Simulation summary

amorphous Al2O3 with 7.2 OH per nm², reaction Mo(MeCp)(CO)2(NO) → Mo(MeCp)(CO)(NO)* + CO (Mo(MeCp)(CO)2(NO) = dicarbonyl(methylcyclopentadienyl)(nitrosyl)molybdenum) at a full inhibitor layer of acetic acid (bound by AcOH + OH* → C2H3O2* + H2O; 5.4 per nm²), less one molecule per cell,, 1.11 nm² cell by optB88-vdW//r2SCAN+rVV10 (remark: not checked against measurements; one patch of a glass that a learned potential made; the reference layer relaxed to a lower form; the slab has a lower form) -> ΔE‡ relative to the separated reactants 1.92 eV, barrier height measured from the adsorbed state 3.06 eV, increase in TS energy caused by the inhibitor, relative to the uninhibited surface, each at its best site 1.88 eV, energy of the adsorbed products relative to the separated reactants 0.96 eV, reaction energy from the separated reactants to the separated products 1.20 eV
surface reaction COH_ads → CO_ads + H_ads on CoAl(110), Al/Co termination by optB88-vdW//rev-vdW-DF2 (remark: the same calculation in rev-vdW-DF2 missed its lab check) -> Ea from the adsorbed reactant 0.93 eV
Ta(CH3)3Cl* → Ta(CH3)3* + Cl* on the Si-terminated TaSi2(10-12) surface by harmonic transition-state theory on r2SCAN+rVV10//rev-vdW-DF2 (remark: the same calculation in rev-vdW-DF2 missed its lab check on barriers) -> base-10 logarithm of the forward reaction rate constant in s⁻¹ at 200 °C 8.1, base-10 logarithm of the forward reaction rate constant in s⁻¹ at 300 °C 8.7, base-10 logarithm of the forward reaction rate constant in s⁻¹ at 400 °C 9.1
ordered Ge0.25Si0.75 in P-4m2, hydrogen interstitial, an ordered alloy by DD-RSH-CAM (remark: a lower state may be missing; this method missed its lab check) -> most positive stable charge state 1 e, lowest stable charge state -1 e
gaseous GeCl3(OMe)⁻, doublet, anion of: trichloro(methoxy)germane by ωB97X-D3(BJ) -> vibrational zero-point energy 1.231 eV
amorphous InGaZnO4 (cooled at 3 K/ps), O atom (bonded to 2 In, 1 Ga and 1 Zn at 1.88 to 2.26 Å), defect-free, quenched sample 2 by HSE06 on r2SCAN geometries (remark: such values missed their lab check; a learned potential made the glass) -> C_Q(¹⁷O) -3.08 MHz
Ir(111) (clean surface), Br atom (in Br2Si; bonded to Si, and to Ir of the surface) of reacted SiBr4 (split into Br2Si (on Ir) and 2 × Br (on Ir)), coverage 0.98 per nm² by r2SCAN on r2SCAN+rVV10 geometries (remark: other products may be lower) -> ground-state partial charge on Br from Bader analysis -0.48 e, net Bader charge of the core-ionized bromine atom, core-hole charge included 0.00 e, Bader electrons gained by the adsorbate upon core-hole creation (overestimates the charge transfer) 0.82
non-crystalline In-Ga oxide of metal composition In:Ga = 1:2, O atom (bonded to 1 In and 3 Ga; 3.77 Å from the defect) at interstitial H (charge +1; as a hydroxyl; nearest metals Ga at 2.4 Å, Ga at 2.5 Å, In at 2.6 Å, In at 2.9 Å and In at 3.1 Å) by HSE06 on r2SCAN geometries (remark: such values missed their lab check; a learned potential made the glass) -> C_Q(¹⁷O) -2.13 MHz
Pbcn ZrO2 (111) slab in vacuum (5 cation layers), indexed on a 5.0 × 5.6 × 5.2 Å cell, in-plane lattice relaxed, with areas as cut, bare by r2SCAN+rVV10 (remark: not checked against measurements; the Pbcn crystal isn't quite a minimum; the film left that phase as it relaxed, and what it became depends on the search) -> lower principal in-plane strain from the bulk's lattice (positive if tensile) -13.89 %, higher principal in-plane strain from the bulk's lattice (positive if tensile) -5.51 %, energy gained by relaxing the in-plane lattice 211.9 meV per cation
SiH3 adsorbed on the α-cristobalite SiO2 (101) surface with 2.4 OSiMe3 nm⁻² and 2.4 OH nm⁻², coverage 0.61 per nm², intact by r2SCAN+rVV10 (remark: distant slab atoms move, so it may depend on the cell's size; one of several forms of this termination; at best metastable, as a reacted form is lower in r2SCAN+rVV10) -> adsorption-induced deformation energy of the surface 0.08 eV, E(adsorbate in adsorbed geometry) − E(relaxed free adsorbate) 0.00 eV, E_int between the deformed adsorbate and surface -0.26 eV, E_ads,nl (nonlocal dispersion part of the adsorption energy) -0.23 eV, change in zero-point vibrational energy on adsorption 0.06 eV, highest adsorbate harmonic frequency 2258 cm⁻¹
H-covered GaN(0001), strained by +1.5% in its plane, reaction H* + H* → H2(g) (recombinative desorption) at two neighbouring top atoms (Ga-H and Ga-H), H on three top atoms in four, 1.08 nm² cell by RPBE//r2SCAN+rVV10 (remark: r2SCAN+rVV10 missed its lab check on barriers) -> forward activation energy 2.28 eV, reverse activation barrier measured from the adsorbed final state 0.27 eV
amorphous In-Ga oxide (In:Ga = 3:1), O atom (neighbours Ga at 1.89 Å (which has 3 O), In at 2.21 Å (5 O), In at 2.29 Å (6 O), In at 2.37 Å (6 O); 2.66 Å from the defect) at an O vacancy (charge +1; the missing O was bonded to 3 In and 1 Ga; nearest metals Ga at 1.9 Å, In at 2.1 Å, In at 2.4 Å, In at 2.5 Å and In at 3.7 Å) by HSE06 on r2SCAN geometries (remark: not checked against measurements; a learned potential made the glass; this form is never the stable one in HSE06) -> isotropic ¹⁷O hyperfine constant a_iso -56.5 MHz, ¹⁷O hyperfine tensor eigenvalue closest to zero -44.7 MHz, intermediate-magnitude ¹⁷O A-tensor principal component -45.2 MHz, ¹⁷O hyperfine principal value (largest in magnitude) -79.5 MHz
the gas-phase dissociative electron attachment e⁻ + HCOOH → HCO + OH⁻, parent molecule: formic acid by ωB97M-V//ωB97X-D3(BJ) (remark: not checked against measurements) -> thermodynamic energy threshold E_thr at 0 K 2.94 eV
H-terminated 4H-SiC(000-1) with bilayer steps, band of the umbrella of SiH3 bonded to Si (one mode per cell) at the reacting site after the step SiH2(g) + H* → SiH3* (at a surface Si atom at a step's edge; with very narrow terraces), 2.6 nm² cell by rev-vdW-DF2 (remark: the product may have lower forms) -> harmonic vibrational frequency 860 cm⁻¹
aqueous half-reaction [VOCl2(OH)(H2O)2] + e⁻ ⇌ [VOCl2(OH)(H2O)]⁻ + H2O by PBE0-D3(BJ)/SMD//B3LYP-D4 with no outer waters and a literature proton hydration energy (remark: the same calculation in ωB97M-V/SMD missed its lab check; the method's mean absolute error on like measurements is 0.38 V) -> standard reduction potential E° versus the standard hydrogen electrode 1.11 V
anatase polymorph of TiO2 with 1 O-site vacancy and substitution of 1 Ti by Ca per 16 formula units, lowest arrangement found, stress-free, space group Pm by r2SCAN+rVV10 (remark: not checked against measurements; functionals give different space groups) -> Ca effective coordination number 5.4, largest deviation of Ca from its ideal lattice site 0.07 Å, largest deviation of O from its ideal lattice site 0.59 Å
elementary step SiH3CH3* + * → SiH2CH3* + H* on W(110) by RPBE//rev-vdW-DF2 (remark: it probably has a faster way to split) -> Ea from the adsorbed reactant 0.02 eV, saddle-point energy with respect to the gaseous reactant -2.13 eV
C-type O3Y2, boron incorporated on the oxygen sublattice by G0W0 from r2SCAN + r2SCAN relaxation energies (remark: the host's gap may be too narrow; not converged with the cell's size; not checked against measurements) -> (−1/0) level relative to the valence band maximum 4.70 eV
gas-phase reaction e + BH(NH2)2 → B(NH2)2 + H⁺ + 2e by CCSD(T)//ωB97X-D3(BJ) (remark: not checked against measurements) -> thermodynamic energy threshold E_thr at 0 K 18.17 eV
Al3Zr4 in P6/mmm by r2SCAN + Boltzmann transport (remark: this method missed its lab check) -> phonon-limited electrical resistivity along a at 673 K 72.5 μΩ-cm, electron-phonon resistivity at 673 K along [001] 36.8 μΩ-cm, direction-averaged phonon-limited resistivity at 673 K 54.8 μΩ-cm
GaSb in F-43m, Mg substituting for Ga at an intrinsic stacking fault (ISF) on (111), charge -1 by HSE06 on r2SCAN geometries (remark: not checked against measurements) -> dopant segregation energy at the site closest to the fault plane, taken from the side of the polar fault with the lower dopant energy, negative values meaning segregation is favored -0.024 eV
gaseous PCl2(OiPr)⁺, doublet, cation of: dichloro(isopropoxy)phosphine by ωB97X-D3(BJ) -> vibrational zero-point energy 2.817 eV
a free-standing (100) film of 6 cation layers cut from polar orthorhombic (Pca21) Hf0.5Zr0.5O2, polar axis c, Hf and Zr in alternate planes, 1×2 cell, bare, doped with 2 N for O and 1 O vacancy per 51 Å² cell, dopants in the outermost cation layer at the face with the lower vacuum level before doping by one-shot HSE06 on r2SCAN+rVV10 orbitals and geometries (remark: not checked against measurements; the doped film is only metastable) -> solution energy with NH3 consumed and H2O released 2.543 eV per N
the fcc Cu(111) / Os2Al3-type Ru2Al3(110) junction, listed from the bottom up, matched at 12:2 surface cells, strained by up to 2.6%, each crystal's close-packed rows turned from the last one's by 11° by DFT (r2SCAN) (remark: this method missed its lab check; an idealized interface) -> Wa for Ru2Al3 over Cu 3.00 J/m²